Calculated properties

Formula & Theory & Remark & ETS − EIS, with the adsorbed reactant as initial state [eV] \\
\hline
CHC* → C2* + H* on the Si-terminated Mo3Si(110) surface & rev-vdW-DF2 & this method missed its lab check & 0.95 \\